{"formula": "Sc2Al", "sg": "P6_3/mmc, hexagonal", "xc": "DFT (PBE)", "near-Fermi-level density of states (DOS, window half-width ≈ 0.2 eV) [states/eV per atom]": 1.243}
{"formula": "Pd5Cu2(100) surface", "sg": "C2/m, monoclinic", "case": "5.5 Å thick layer", "xc": "DFT (PBE)", "near-Fermi-level density of states (DOS, window half-width ≈ 0.2 eV) [states/eV per atom]": 1.438}
{"formula": "Ru", "case": "(111)-oriented film, thickness ≈ 11 Å, Au substituted for the outermost Ru", "xc": "DFT (PBEsol)", "near-Fermi-level density of states (DOS, window half-width ≈ 0.2 eV) [states/eV per atom]": 0.791}
{"formula": "ordered RuP0.5As0.5(010) surface", "sg": "Pmc2_1, orthorhombic", "case": "6.5 Å thick layer", "xc": "DFT (PBEsol)", "near-Fermi-level density of states (DOS, window half-width ≈ 0.2 eV) [states/eV per atom]": 0.582}
{"formula": "NiSi2(111) surface", "sg": "Fm-3m, cubic", "case": "12.4 Å thick layer", "xc": "DFT (PBE)", "near-Fermi-level density of states (DOS, window half-width ≈ 0.2 eV) [states/eV per atom]": 0.315}
{"formula": "Li2GaPTe", "sg": "P4/mmm, tetragonal", "xc": "r2SCAN+D3(BJ)", "near-Fermi-level density of states (DOS, window half-width ≈ 0.2 eV) [states/eV per atom]": 0.226}
{"formula": "Cu3Sn", "sg": "P63/mmc", "case": "(0001) surface, 8.5 Å film", "xc": "DFT (PBEsol)", "near-Fermi-level density of states (DOS, window half-width ≈ 0.2 eV) [states/eV per atom]": 0.284}
{"formula": "PtPdGeSi", "sg": "Pmc21", "case": "(010) surface, 12.3 Å film", "xc": "vdW-DF-cx", "near-Fermi-level density of states (DOS, window half-width ≈ 0.2 eV) [states/eV per atom]": 0.451}
{"formula": "VO2", "case": "(100) film, about 9 Å thick", "xc": "DFT (PBEsol)", "near-Fermi-level density of states (DOS, window half-width ≈ 0.2 eV) [states/eV per atom]": 0.425, "spin polarization near the Fermi level [%]": 94.33, "largest on-site spin moment [μ_B]": 0.992}
{"formula": "CoAgCu3", "sg": "Imm2, orthorhombic", "xc": "DFT-LDA", "near-Fermi-level density of states (DOS, window half-width ≈ 0.2 eV) [states/eV per atom]": 0.938, "spin polarization near the Fermi level [%]": -68.32, "largest on-site spin moment [μ_B]": 1.692}
{"formula": "dhcp Al", "sg": "P6_3/mmc, hexagonal", "xc": "r2SCAN meta-GGA", "near-Fermi-level density of states (DOS, window half-width ≈ 0.2 eV) [states/eV per atom]": 0.361, "mean Fermi speed [10⁵ m/s]": 13.54}
{"formula": "MnCoPtNi", "sg": "Pmm2", "case": "(110) surface, 6.4 Å film", "xc": "DFT (PBEsol)", "near-Fermi-level density of states (DOS, window half-width ≈ 0.2 eV) [states/eV per atom]": 1.138, "spin polarization near the Fermi level [%]": -42.68, "largest on-site spin moment [μ_B]": 3.574}